Compound, Method, Remark, Separation between the metal and substrate slabs [Å]
Ir (001)/CeO₂ (110), r²SCAN+rVV10, -, 1.58
Tl (0001)/diamond-structured C (110), r²SCAN+rVV10, -, 2.14
Zr (0001)/Li₂O (110), r²SCAN+rVV10, -, 2.29
Fe (110)/La₂O₃ (0001), r²SCAN+rVV10, -, 1.59
RuAl (110)/polar orthorhombic hafnia-structured HfO₂ (110), r²SCAN+rVV10, -, 2.10
Cu (001)/rutile-structured SiO₂ (110), r²SCAN+rVV10, -, 1.88
Pd(111) on Ti-ended PbTiO3(100) (tetragonal perovskite structure), r²SCAN+rVV10, -, 2.19
W (110)/LiGaO₂ (010), r²SCAN+rVV10, the interface didn't stay intact, 1.20
Ru (0001)/corundum-structured In₂O₃ (011̄2), r²SCAN+rVV10, -, 1.92
TiN(001) on YAlO3(001) (orthorhombic perovskite structure), r²SCAN+rVV10, -, 1.98
Na (110)/tetragonal zirconia-structured ZrO₂ (001), r²SCAN+rVV10, -, 1.61
RuAl (110)/OsO₂ (110), r²SCAN+rVV10, -, 1.36
Ag (111)/BeAl₂O₄ (100), r²SCAN+rVV10, -, 2.14
Ni (111)/LiGaO₂ (010), r²SCAN+rVV10, -, 1.78
Pd (111)/graphite-structured C (0001), r²SCAN+rVV10, -, 3.10
CuPd(110) on Sr2TiO4(001) (K2NiF4 structure), r²SCAN+rVV10, -, 2.40
Al (111)/NiGe (210), r²SCAN+rVV10, -, 1.74
CuPd (110)/ScPO₄ (100), r²SCAN+rVV10, -, 2.01
Ag (111)/CuAlO₂ (011̄2), r²SCAN+rVV10, -, 2.40
Pt (111)/α-cristobalite-structured SiO₂ (001), r²SCAN+rVV10, -, 1.66
Ag (111)/Sc₂O₃ (110), r²SCAN+rVV10, -, 2.28
Ni (111)/CaO (110), r²SCAN+rVV10, -, 2.28
Co(0001) on Y2Si2O7(110) (thortveitite structure), r²SCAN+rVV10, -, 2.17
Ni(001) on YVO4(100) (zircon structure), r²SCAN+rVV10, -, 1.59